Calculated properties

With CCSD(T) with measured sublimation enthalpies and rev-vdW-DF2's formation energy of the solid, we obtain for the reaction 9 Cu(P(CH3)3)Cp(g) + 7 Al(CH3)3(g) → Cu9Al4(s) + 3 Al(CH3)2Cp(g) + 6 CpH(g) + 9 P(CH3)3(g) + 15/2 C2H4(g) + 9/2 H2(g) a Δ_rH(298 K) of 5.83 eV. With CCSD(T) with measured sublimation enthalpies and rev-vdW-DF2's formation energy of the solid, we obtain for the reaction MoO2Br2(g) + 3 SiHCl3(g) + 5 H2(g) → MoSi2(s) + SiBr2(g) + 9 HCl(g) + 2 H2O(g) a Δ_rH(298 K) of 4.67 eV. With ωB97M-V with measured sublimation enthalpies and rev-vdW-DF2's formation energy of the solid, we obtain for the reaction NiCp(NO)(g) + 6/5 SiH3Cl(g) → NiSi(s) + 4/5 CpH(g) + 1/5 SiCl2(g) + CO(g) + 4/5 HCl(g) + NH3(g) (remark: this method missed its lab check) a Δ_rH(298 K) of -3.75 eV. With ωB97M-V with measured sublimation enthalpies, we obtain for CoH(PF3)4(g) + 4/3 O3(g) → Co(s) + 4 POF3(g) + 1/2 H2(g) (remark: this method missed its lab check) a Δ_rH(298 K) of -13.28 eV. Calculations on the reaction Cu(P(CH3)3)(acac)(g) + 3/2 [AlCl3]2(g) + 7/2 H2(g) → CuAl2(s) + Al(acac)Cl2(g) + P(CH3)3(g) + 7 HCl(g) (acac: acetylacetonate) with CCSD(T) with measured sublimation enthalpies and rev-vdW-DF2's formation energy of the solid yield a Δ_rH(298 K) of 6.43 eV. With ωB97M(2) with measured sublimation enthalpies, we obtain for the reaction IrCp(CO)2(g) + 11/4 O3(g) → Ir(s) + 3/4 CpH(g) + 5/4 CO2(g) + 2 CO(g) + 11/4 O2(g) + 1/4 H2O(g) (remark: the same calculation in ωB97M-V missed its lab check) a Δ_rH(298 K) of -9.50 eV. Calculations on the reaction MoO2(acac)2(g) + 11/3 O3(g) → Mo(s) + 10 CO(g) + 7 H2O(g) (acac: acetylacetonate) with CCSD(T) with measured sublimation enthalpies yield a Δ_rH(298 K) of -22.46 eV. With ωB97M-V with measured sublimation enthalpies and rev-vdW-DF2's formation energy of the solid, we obtain for the reaction 2 [RuF5]2(g) + 16 SiH3Cl(g) → Ru4Si3(s) + 5 SiF4(g) + 8 SiCl2(g) + 24 H2(g) (remark: this method missed its lab check) a Δ_rH(298 K) of -39.17 eV. Calculations on the reaction Ni(dmap)2(g) + 1/2 [Al(N(CH3)2)3]2(g) → Ni(s) + Al(N(CH3)2)2(dmap)(g) + Hdmap(g) + CH3NCH2(g) (Hdmap: 1-dimethylamino-2-propanol, dmap: 1-dimethylamino-2-propoxide) with ωB97M-V with measured sublimation enthalpies (remark: this method missed its lab check) yield a Δ_rH(298 K) of -0.13 eV. Calculations on the reaction 1/3 [CuCl]3(g) + 1/6 (CH3)3CNH2(g) → Cu(s) + 1/6 CH3CCH(g) + 1/6 HCN(g) + HCl(g) with ωB97M(2) with measured sublimation enthalpies (remark: the same calculation in ωB97M-V missed its lab check) yield a Δ_rH(298 K) of 0.90 eV. With ωB97M(2) with measured sublimation enthalpies and rev-vdW-DF2's formation energy of the solid, we obtain for the reaction ScCp3(g) + 1/2 Si2H6(g) → ScSi(s) + 3 CpH(g) (remark: the same calculation in ωB97M-V missed its lab check) a Δ_rH(298 K) of 1.51 eV. With ωB97M-V with measured sublimation enthalpies, we obtain for the reaction Rh(EtCp)(CO)2(g) → Rh(s) + cyclo[C(CHCH3)CHCHCHCH](g) + 2 CO(g) + 1/2 H2(g) (remark: this method missed its lab check) a Δ_rH(298 K) of 1.44 eV. Calculations on the reaction WBr5(g) + 5/2 HCHO(g) → W(s) + 5/2 CO(g) + 5 HBr(g) with CCSD(T) with measured sublimation enthalpies yield a Δ_rH(298 K) of 0.16 eV. With ωB97M(2) with measured sublimation enthalpies and rev-vdW-DF2's formation energy of the solid, we obtain for the reaction 2 Ni(CO)4(g) + 3/2 [Al(CH3)3]2(g) → Ni2Al3(s) + 9/2 C2H6(g) + 8 CO(g) (remark: the same calculation in ωB97M-V missed its lab check) a Δ_rH(298 K) of 4.11 eV.